gaseous HCNH⁻, singlet, anion of: iminomethyl radical / ωB97X-D3(BJ) / net Hirshfeld charge on the CH fragment: -0.57 e / net Hirshfeld charge on the NH fragment: -0.43 e